Calculated properties

Formula & System & Theory & Remark & Transition-state level on the energy profile, with the gas-phase reactant as zero [eV] \\
\hline
Ru(dmbd)(CO)$_3$* → Ru(CO)$_3$* + dmbd* on Ru(10$\bar{1}$5) at 5.9 NH per nm² precoverage & 1.69 nm² cell, dmbd: 2,3-dimethylbutadiene & r2SCAN+rVV10//rev-vdW-DF2 & the same calculation in rev-vdW-DF2 missed its lab check on clean surfaces' barriers; the layer rearranges into a higher form than its reference, and a lower one may exist; the search may have missed a lower arrangement of the layer & -2.73 \\
dissociation of adsorbed HCOOH to adsorbed HCO and OH on the Mo(110) surface with CO preadsorbed at a coverage of 7.1 nm⁻² & A = 1.12 nm² & RPBE//rev-vdW-DF2 & any barrier to entering the layer is left out & 0.02 \\